{"formula": "a free-standing (111) film of 5 cation layers cut from polar orthorhombic (Pca21) Hf0.5Zr0.5O2", "case": "polar axis c, Hf and Zr in alternate planes, with 4 × (O added as a peroxide) on each face per 45 Å² cell", "xc": "r2SCAN on r2SCAN+rVV10 geometries", "remark": "not checked against measurements; includes the effect of the field from its faces' net charge", "excess energy per surface area (mean of both faces, relative to the crystal and free O2 at 0 K) [J/m²]": 2.226, "energy relative to the bulk monoclinic (P21/c) phase and free O2 at 0 K [meV per cation]": 685.2, "energy change from the bare film (per O added as a peroxide, taking up O2, negative if favorable) [eV]": 0.575}
{"formula": "CH2C(O)CHC(CH2)O(ads) → CH2C(O)CHC(CH)O(ads) + H(ads) on the Pt(111) surface", "xc": "RPBE//rev-vdW-DF2", "remark": "not checked against measurements", "reaction energy (each species adsorbed separately) [eV]": -0.01}
{"formula": "orthorhombic Pca2₁ HfO2", "case": "(001) film, εxx = εyy = -1%", "xc": "LDA", "remark": "not checked against measurements", "mean static permittivity (at fixed strain)": 20.4, "static permittivity normal to the film (at fixed strain)": 20.4, "mean optical permittivity": 5.16, "static permittivity along the long axis a (at fixed strain)": 18.3, "static permittivity along b (at fixed strain)": 22.4, "static permittivity along the polar axis c (at fixed strain)": 20.4}
{"formula": "HF adsorbed on Ge(111), with one H on each top Ge atom", "case": "coverage 0.80 per nm², intact", "xc": "r2SCAN+rVV10", "shortest nonbonded distance from adsorbate H to surface H [Å]": 1.63, "largest change in F-H bond length on adsorption [Å]": 0.013}
{"formula": "GaN", "sg": "P63mc", "case": "ordered alloy with Al on 1 of 2 Ga sites, wurtzite structure, neutral GaAlN2 cell of symmetry P3m1, Al fills whole (0001) planes, in tension along [0001], other stresses relaxed", "xc": "r²SCAN", "transverse strain (along [2-1-10], at 15% tensile strain) [%]": -1.2, "transverse strain (along [2-1-10], at 16.2% tensile strain) [%]": -1.1, "transverse strain (along [2-1-10], at 17.5% tensile strain) [%]": -1.0}
{"formula": "substitutional As impurity at a lattice site 1.5 Å beneath the (100) surface of W", "case": "structural relaxation displaces arsenic from the site", "xc": "rev-vdW-DF2", "remark": "metastable, as the impurity lies over 1 eV lower away from the site", "height of As above the clean surface's top atoms [Å]": -0.85, "displacement of As from the lattice site [Å]": 0.85, "distance from As to the nearest W [Å]": 2.51, "Bader charge of As [e]": -0.67, "largest displacement of a host atom [Å]": 0.73}
{"formula": "wurtzite GaN with Zn on 16.7% of the cation sites and Ge on 16.7% of the cation sites", "case": "stress-free, one quasi-random Ga32Zn8Ge8N48 cell", "xc": "HSE", "remark": "the same calculation in r2SCAN+rVV10 missed its lab check", "optical permittivity perpendicular to c": 5.21, "optical permittivity along c": 5.36}
{"formula": "formation of RhH(SiH3)Cl3 from RhCl3 and SiH4 by gas-phase oxidative addition", "xc": "ωB97M-V//ωB97X-D3(BJ)", "remark": "this method missed its lab check on activation energies; a ground state's spin is unsure", "transition-state enthalpy at 298 K (relative to the separated reactants, singlet path, step 1 of 2) [kJ/mol]": -50.3}
{"formula": "C54 TiSi2", "sg": "Fddd", "case": "axes labelled so that c > b > a", "xc": "GGA-PBEsol", "remark": "not checked against measurements", "ballistic conductance per area (across the (001) plane) [×10¹⁵ S/m²]": 0.535, "ballistic conductance per area (across the (100) plane) [×10¹⁵ S/m²]": 0.670, "ballistic conductance per area (across the (010) plane) [×10¹⁵ S/m²]": 0.593, "ballistic conductance per area (across the (110) plane) [×10¹⁵ S/m²]": 0.652, "ballistic conductance per area (across the (101) plane) [×10¹⁵ S/m²]": 0.643, "ballistic conductance per area (across the (011) plane) [×10¹⁵ S/m²]": 0.613}
{"formula": "reaction RuO(EtCp)* → Ru(EtCp)* + O* on Ru(10-15)", "xc": "harmonic transition-state theory on optB88-vdW//rev-vdW-DF2", "remark": "the same calculation in rev-vdW-DF2 missed its lab check on barriers", "log10 of the forward rate constant in s⁻¹ (200 °C)": 9.3, "log10 of the forward rate constant in s⁻¹ (300 °C)": 10.0, "log10 of the forward rate constant in s⁻¹ (400 °C)": 10.5, "log10 of the backward rate constant in s⁻¹ (300 °C, per site at unit coverages)": 2.7}
{"formula": "β-Ga2O3", "sg": "C2/m", "case": "axes b < c < a", "xc": "r2SCAN + Boltzmann transport (3- and 4-phonon and isotope scattering)", "remark": "not checked against measurements", "lattice thermal conductivity at 300 K (along a) [W/(m K)]": 14.3, "lattice thermal conductivity at 300 K (along b) [W/(m K)]": 23.4, "lattice thermal conductivity at 300 K (perpendicular to a and b) [W/(m K)]": 18.5, "measured": "thermal conductivity = 0.2 W/(cm K) (β)"}
{"formula": "alpha-quartz SiO2", "sg": "P3221", "case": "Zr on Si's site next to interstitial O, charge +2, spin 1, about C1 symmetry, nucleus: O with 2 Si at 1.62 Å, 2.85 Å from the atom with the most spin", "xc": "HSE", "principal ¹⁷O hyperfine value (smallest in size) [MHz]": -1.04, "principal ¹⁷O hyperfine value (middle in size) [MHz]": -1.09, "principal ¹⁷O hyperfine value (largest in size) [MHz]": -4.36, "core-polarization part of the isotropic ¹⁷O hyperfine coupling [MHz]": 0.63}
{"formula": "reaction MoO2Br2(g) + 2/9 (CH3)3CNH2(g) → Mo(s) + 8/9 CO2(g) + 1/9 N2(g) + 2 HBr(g) + 2/9 H2O(g)", "xc": "rev-vdW-DF2", "remark": "this method missed its lab check, putting depositions too far uphill", "electronic reaction energy [eV]": 2.00, "reaction free energy with each gas at 1 bar (200 °C) [eV]": 0.58, "reaction free energy with each gas at 1 bar (300 °C) [eV]": 0.32, "reaction free energy with each gas at 1 bar (400 °C) [eV]": 0.07}
{"formula": "amorphous SiCN:H dielectric whose H atomic fraction is 39% (represented by Si36N22C28H54)", "case": "reaction Si-CH3 + HF → Si-F + CH4 of one molecule with one Si-CH3 bond, one bond chosen for a low TS, 1.87 Å long, coordination 2 N + 2 C at the attacked Si and 3 H + 1 Si at the leaving C, angles to the bond at that C 110°, 111°, 113°", "xc": "r2SCAN on r2SCAN+rVV10 geometries", "remark": "the same calculation in r2SCAN+rVV10 missed its lab check on reaction energies; the glass is a bond-switching model", "reaction energy (from the free gas and the empty glass, with the by-product removed to the gas, negative if favourable) [eV]": -1.80}
{"formula": "the gas-phase dissociative electron attachment e⁻ + SnOF2 → SnOF⁻ + F", "xc": "r2SCAN-D4//ωB97X-D3(BJ)", "remark": "not checked against measurements", "thermochemical threshold energy at 0 K [eV]": 0.76}
{"formula": "gas-phase reaction WO3 → WO2 + O", "xc": "PBE0-D3(BJ)", "remark": "not checked against measurements", "reaction enthalpy at 298 K [kJ/mol]": 583.5, "reaction entropy at 298 K and 1 bar [J/(mol K)]": 145}